## monoclinic C6H4Au2Cl6N2S2 (C2/c, monoclinic)
r²SCAN+rVV10 results
average partial charge on gold by Bader partitioning: 0.89 e
average partial charge on carbon by Bader partitioning: 0.21 e
average partial charge on nitrogen by Bader partitioning: -1.23 e
average partial charge on hydrogen by Bader partitioning: 0.20 e
average partial charge on sulfur by Bader partitioning: 0.53 e
average partial charge on chlorine by Bader partitioning: -0.41 e

## monoclinic Cs2VOF4·H2O (C2/c, monoclinic)
r²SCAN+U results
average partial charge on cesium by Bader partitioning: 0.92 e
average partial charge on vanadium by Bader partitioning: 2.24 e
average partial charge on oxygen by Bader partitioning: -1.12 e
average partial charge on hydrogen by Bader partitioning: 0.64 e
average partial charge on fluorine by Bader partitioning: -0.78 e

## Sc3Ni2Si4 (C2/m)
DFT-r2SCAN results
average partial charge on scandium by Bader partitioning: 1.54 e
average partial charge on nickel by Bader partitioning: -0.75 e
average partial charge on silicon by Bader partitioning: -0.78 e

## monoclinic C13H10N2O (P21, monoclinic)
r²SCAN+rVV10 results
average partial charge on carbon by Bader partitioning: 0.18 e
average partial charge on hydrogen by Bader partitioning: 0.15 e
average partial charge on oxygen by Bader partitioning: -1.23 e
average partial charge on nitrogen by Bader partitioning: -1.32 e

## monoclinic ZnMg6Sr2 (C2/m, monoclinic)
DFT-r2SCAN results
average partial charge on strontium by Bader partitioning: 1.22 e
average partial charge on magnesium by Bader partitioning: -0.03 e
average partial charge on zinc by Bader partitioning: -2.29 e

## full-Heusler SnNi2Lu
DFT-r2SCAN results
average partial charge on lutetium by Bader partitioning: 1.50 e
average partial charge on nickel by Bader partitioning: -0.65 e
average partial charge on tin by Bader partitioning: -0.21 e

## Yb3Ga4Ge6 (C2/m)
DFT-r2SCAN results
average partial charge on ytterbium by Bader partitioning: 1.40 e
average partial charge on gallium by Bader partitioning: 0.08 e
average partial charge on germanium by Bader partitioning: -0.75 e

## rhombohedral Zn2Au4CuGe (R-3m, rhombohedral)
DFT-r2SCAN results
average partial charge on copper by Bader partitioning: 0.36 e
average partial charge on gold by Bader partitioning: -0.51 e
average partial charge on zinc by Bader partitioning: 0.66 e
average partial charge on germanium by Bader partitioning: 0.37 e